Computed values

| Crystal | Symmetry | System | Method | Remark | Result | expt. |
|---|---|---|---|---|---|---|
| Rb2S3 | Cmc21 | (100) surface, 11.3 Å film | GGA-PBE | - | IP 4.43 eV | - |
| ZnHgCdS₃ | P3m1 | - | GGA-PBEsol | - | Debye temperature derived from elastic moduli 220.2 K | - |
| hafnium silicate | I4₁/amd | - | HSE06@PBE | - | calculated bandgap energy 7.42 eV | HfSiO4 (amorphous): band gap 6.0 eV |
| Bi2Te3 | - | neutral Te vacancy (3-fold site) in a sheet, 35-atom cell | GGA-PBE | - | EA 4.34 eV | - |
| Rh2O3(II)-type indium oxide | - | (100) facet, film thickness 12.0 Å | GGA-PBE | - | IP 5.92 eV | In2O3 (Ia-3): ionisation energy 8.15 eV |
| TiCrN₂ | P4/mmm | - | GGA-PBEsol | - | DOS near EF (about ±0.2 eV) 0.394 states/eV per atom; average Fermi velocity 4.922 10⁵ m/s; spin polarization ratio near the Fermi energy 3.06 %; largest on-site spin moment 2.288 Bohr magnetons | - |
| CdH2O2 | - | F substituting for O in a sheet, 1 in 14 | HSE06+D3(BJ) | doubtful | work function φ 1.66 eV | - |
| rock-salt titanium nitride | Fm-3m | (110) facet, film thickness 6.0 Å | MEAM (force field) | - | E_surf 2.39 J m-2 | - |